{"compound": "C6 La2 Rh3 Y1", "space_group": "#5", "method": "DFT (r2SCAN)", "DOS within ~0.4 eV of EF [states/eV per atom]": 0.179, "highest Gamma-point phonon wavenumber of the calculated cell [1/cm]": 1447, "formation energy referenced to the Amm2 phases of YRhC2 and LaRhC2 [meV atom⁻¹]": 15.56}
{"compound": "ordered Ta0.5Nb0.5N", "space_group": "#174", "method": "hybrid DFT (HSE06)", "DOS within ~0.4 eV of EF [states/eV per atom]": 0.110}
{"compound": "La4 Pd1 Pt1 Si6", "space_group": "#5", "method": "DFT (LDA)", "DOS within ~0.4 eV of EF [states/eV per atom]": 0.513}
{"compound": "SnGe6C", "space_group": "Pm", "method": "r2SCAN+SOC", "DOS within ~0.4 eV of EF [states/eV per atom]": 0.125}
{"compound": "CoTe2", "space_group": "Pa-3", "method": "DFT (LDA)", "DOS within ~0.4 eV of EF [states/eV per atom]": 0.713}
{"compound": "Cu2 Mg3 Ni1 Y6", "space_group": "#65", "system": "-1% (010) biaxial strain", "method": "r2SCAN+rVV10", "DOS within ~0.4 eV of EF [states/eV per atom]": 0.701, "strain energy [meV atom⁻¹]": 1.257, "average of the two in-plane principal stresses (tension taken as positive) [GPa]": -0.843}
{"compound": "Ge1 In5", "space_group": "#10", "method": "optB86b-vdW", "DOS within ~0.4 eV of EF [states/eV per atom]": 0.461}
{"compound": "Mg6 Ni1 Pd4 Pt1", "space_group": "#139", "system": "[001] axis strained by +1.6%, remaining dimensions unchanged", "method": "r2SCAN+SOC", "DOS within ~0.4 eV of EF [states/eV per atom]": 0.291}
{"compound": "vanadium monosulfide", "space_group": "#187", "method": "DFT (LDA)", "DOS within ~0.4 eV of EF [states/eV per atom]": 0.656}
{"compound": "Gd3HfO", "space_group": "P-4m2", "method": "PBEsol+U", "DOS within ~0.4 eV of EF [states/eV per atom]": 0.901, "maximum site-projected spin moment [Bohr magnetons]": 6.984}
{"compound": "Ba3 Ga1 O5", "space_group": "#140", "method": "DFT (r2SCAN)", "DOS within ~0.4 eV of EF [states/eV per atom]": 1.038, "highest Gamma-point phonon wavenumber of the calculated cell [1/cm]": 640.4}
{"compound": "VP", "space_group": "P-6m2", "method": "DFT (LDA)", "remark": "doubtful: the average over energy may be far from the value at the Fermi level itself, and can even change the other way", "DOS within ~0.4 eV of EF [states/eV per atom]": 0.437}
{"compound": "Ba6 Cd2 In3 Na1", "space_group": "#71", "method": "hybrid DFT (HSE06)", "DOS within ~0.4 eV of EF [states/eV per atom]": 0.710}
{"compound": "Ag1 Ca10 Cu1", "space_group": "#139", "method": "DFT (LDA)", "DOS within ~0.4 eV of EF [states/eV per atom]": 1.045}
{"compound": "Co2 Ni1 Ru1 Si8", "space_group": "#123", "system": "+3% equibiaxial strain in (001), other strain components zero", "method": "DFT-PBEsol", "DOS within ~0.4 eV of EF [states/eV per atom]": 0.412, "strain energy [meV atom⁻¹]": 26.41, "average of the two in-plane principal stresses (tension taken as positive) [GPa]": 9.745}
{"compound": "Zr2TiNbGe2", "space_group": "P-4m2", "method": "r2SCAN+SOC", "DOS within ~0.4 eV of EF [states/eV per atom]": 0.561, "formation energy referenced to the P4/nmm phases of ZrTiGe and ZrNbGe [meV atom⁻¹]": -14.38}
{"compound": "Cr1 Ge4 V3 Zr4", "space_group": "#12", "system": "external pressure of 10 GPa", "method": "DFT-PBEsol", "DOS within ~0.4 eV of EF [states/eV per atom]": 0.486}
{"compound": "Sr5CaAg4Zn2", "space_group": "C2/m", "system": "at 2 GPa", "method": "hybrid DFT (HSE06)", "DOS within ~0.4 eV of EF [states/eV per atom]": 0.665}
{"compound": "PtNiSi", "space_group": "P4/nmm", "method": "DFT (LDA)", "DOS within ~0.4 eV of EF [states/eV per atom]": 0.174}
{"compound": "Hf2 Sn1 Ta1", "space_group": "#40", "method": "DFT (r2SCAN)", "DOS within ~0.4 eV of EF [states/eV per atom]": 1.078, "highest Gamma-point phonon wavenumber of the calculated cell [1/cm]": 210.8, "formation energy referenced to the Pm-3n phases of Hf3Sn and Ta3Sn [meV atom⁻¹]": 46.63}
{"compound": "L10 MnPd", "space_group": "#123", "system": "uniaxially strained by +3% along [001]", "method": "rSCAN", "DOS within ~0.4 eV of EF [states/eV per atom]": 0.351, "maximum site-projected spin moment [Bohr magnetons]": 4.115, "experimental value": "unstrained MnPd (CuAuI type, P4/mmm): ordered moment = 4.4 μB (for Mn, 298 K, neutron diffraction)"}
{"compound": "Au4 Sc1 Sn1", "space_group": "#216", "method": "optB88-vdW", "DOS within ~0.4 eV of EF [states/eV per atom]": 0.623}
{"compound": "Ti4Nb7Mo", "space_group": "I4/mmm", "method": "BEEF-vdW", "DOS within ~0.4 eV of EF [states/eV per atom]": 1.621}
{"compound": "Ag2 Li1 Pd1 Zr8", "space_group": "#139", "system": "under +1.5% shear between [100] and [001]", "method": "hybrid DFT (HSE06)", "DOS within ~0.4 eV of EF [states/eV per atom]": 0.481, "strain energy [meV atom⁻¹]": 0.826, "σ_shear [GPa]": 0.863}
{"compound": "L12 PtPd3", "method": "vdW-DF-cx", "DOS within ~0.4 eV of EF [states/eV per atom]": 1.657}
{"compound": "Nb5VC6", "space_group": "P-3m1", "method": "DFT (r2SCAN)", "DOS within ~0.4 eV of EF [states/eV per atom]": 0.392}
{"compound": "cobalt monosulfide", "space_group": "#129", "method": "GAM", "DOS within ~0.4 eV of EF [states/eV per atom]": 0.764, "spin polarisation of the electronic states near the Fermi level [%]": 29.69, "maximum site-projected spin moment [Bohr magnetons]": 0.547}
{"compound": "Ag1 Pd1 Zr4", "space_group": "#123", "method": "DFT-PBEsol", "DOS within ~0.4 eV of EF [states/eV per atom]": 0.638}
{"compound": "L12 SnPt3", "method": "DFT (LDA)", "DOS within ~0.4 eV of EF [states/eV per atom]": 0.330}
{"compound": "Fr1 O2 Pt1", "space_group": "#63", "method": "BEEF-vdW", "DOS within ~0.4 eV of EF [states/eV per atom]": 0.561}
{"compound": "S5 Se5 Sn2 Ti3", "space_group": "#156", "system": "external pressure of 4 GPa", "method": "DFT (LDA)", "DOS within ~0.4 eV of EF [states/eV per atom]": 0.290}
{"compound": "Nb2 Ti6 V1 Zn3", "space_group": "#65", "system": "+2.4% (001) biaxial strain", "method": "HISS", "DOS within ~0.4 eV of EF [states/eV per atom]": 0.856, "strain energy [meV atom⁻¹]": 8.301, "average of the two in-plane principal stresses (tension taken as positive) [GPa]": 3.382}